Computed values

A two-dimensional crystal of CaHI (on the lattice of CaHBr) was studied in PBE+SOC, where its mean electron effective mass equals 0.43 m_e.
hexagonal K6ZnS4 in P6_3mc (+0.75% uniaxial strain along [11-20]) was studied in DFT-PBE, where its mean electron effective mass equals 0.35 m_e.
Within PBEsol+D3, trigonal ordered GaP0.5As0.5 in P3m1 is found to have a mean electron effective mass of 0.15 m_e.
MgCd4ZnS6 in P3m1 (-1.2% biaxial strain in the (10-10) plane) was studied in vdW-DF2, where its mean electron effective mass equals 0.16 m_e.
ScInN2 in P3m1 was studied in DFT-PBE, where its mean electron effective mass equals 0.22 m_e.
orthorhombic ordered Mg0.5Zn0.5O in Pmn2_1 (+1% uniaxial strain along [010]) was studied in mBJ, where its mean electron effective mass equals 0.41 m_e.
GaAlO3 in R3m (+1.6% biaxial strain in the (11-20) plane) was studied in WC, where its mean electron effective mass equals 0.28 m_e.
monoclinic BaSnP2O8 in C2/m (+0.8% uniaxial strain along [001]) was studied in DFT (LDA), where its mean electron effective mass equals 0.63 m_e.
Within DFT-r2SCAN, tetragonal Cs2Ag2TiS4 in P4_2/mcm is found to have a mean electron effective mass of 0.83 m_e.
WMo3Te8 in Pmm2 (+0.8% biaxial strain in the (010) plane) was studied in TASK (remark: doubtful), where its mean electron effective mass equals 0.85 m_e.
Within DFT-PBEsol, tetragonal HfSnO4 in P-4m2 is found to have a mean electron effective mass of 0.29 m_e.
Within DFT-PBE, MgZn4S5 in R3m (+3% biaxial strain in the (0001) plane, other dimensions held) is found to have a mean electron effective mass of 0.18 m_e.
tetragonal ordered Cs0.5Rb0.5Cl0.5I0.5 in P4mm (-1.2% biaxial strain in the (001) plane) was studied in DFT (LDA), where its mean electron effective mass equals 0.36 m_e.
ScGa2AlO6 in R3 was studied in DFT-PBE, where its mean electron effective mass equals 0.34 m_e.
tetragonal Zr3Si5C8 in P-4 (+1.5% biaxial strain in the (100) plane) was studied in MS2, where its mean electron effective mass equals 0.52 m_e.
trigonal PbGe5C6 in P3m1 (on the lattice of PbSi5C6) was studied in r2SCAN+D3(BJ), where its mean electron effective mass equals 0.42 m_e.
Within PBEsol+D3(BJ), montroydite (HgO) in Pnma (+0.75% shear strain between [001] and [100]) (remark: doubtful) is found to have a mean electron effective mass of 1.31 m_e.
Within PBE+D3(BJ), AgAuS in Cmcm is found to have a mean electron effective mass of 0.11 m_e.
tetragonal ordered Ba0.5Ca0.5HfO3 in P4/mmm was studied in DFT-PBEsol, where its mean electron effective mass equals 0.47 m_e.
rhombohedral LiAlTe2 in R3m was studied in PBE+D3(BJ), where its mean electron effective mass equals 0.13 m_e.
Within GFN1-xTB (tight binding), orthorhombic BN in Fmm2 is found to have a mean electron effective mass of 0.95 m_e.
Within DFT-PBE, Ge3Si11 in Imm2 (-1.5% uniaxial strain along [100]) (remark: doubtful) is found to have a mean electron effective mass of 0.28 m_e.
Within DFT-PBE, monoclinic TiSiN2O in Cm is found to have a mean electron effective mass of 1.73 m_e.
trigonal ordered MoS1.25Se0.75 in P3m1 (+2.4% biaxial strain in the (0001) plane) was studied in PBE+D3(BJ) (remark: doubtful: the gap is so narrow that the bands may be inverted), where its mean electron effective mass equals 0.74 m_e.
Within DFT-PBE, tetragonal In2AlPAs2 in I-4m2 is found to have a mean electron effective mass of 0.04 m_e.
Within PBEsol+D3, Cd3Be3SSe5 in P3m1 (-3% biaxial strain in the (0001) plane) is found to have a mean electron effective mass of 0.14 m_e.
Within LAK, TiGeO4 in P21/c is found to have a mean electron effective mass of 1.29 m_e.
Within AM05, LuYAl2O6 in P4/mmm is found to have a mean electron effective mass of 0.46 m_e.
trigonal MoSnSi in P3_212 was studied in r2SCAN+D3(BJ) (remark: doubtful: the gap is so narrow that the bands may be inverted), where its mean electron effective mass equals 0.47 m_e.
trigonal ordered BeHg1.5Zn1.5S4 in P3m1 was studied in DFT-PBE, where its mean electron effective mass equals 0.13 m_e.
Within r2SCAN+D3(BJ), trigonal ordered GaSe0.25S0.75 in P3m1 (+0.5% biaxial strain in the (0001) plane) is found to have a mean electron effective mass of 0.53 m_e.
tetragonal Li6ZnO4 in P4_2/nmc was studied in DFT-PBE, where its mean electron effective mass equals 0.58 m_e.